Calculated properties

bare α-Al2O3(0001), Si atom (in Cl3Si; bonded to 3 Cl) of the adsorbed product of the step SiCl3* → SiCl2* + Cl* (earlier: Si2Cl6 dissociates at its bond to SiCl3; SiCl3 = trichlorosilyl), coverage 0.73 per nm²
functional: HSE06 ΔSCF on r2SCAN+rVV10 geometries
remark: not checked against measurements; the product may have lower forms
Si 2p3/2 BE shift (reference: Si attached to Si and 3 Cl in Si2Cl6 vapor): -1.94 eV